Calculated properties

Q: What does MACE-MPA-0 (machine-learned potential) give for tetragonal LaTiGe (P4/nmm, no. 129)?
A: The formation energy is -0.64 eV atom⁻¹.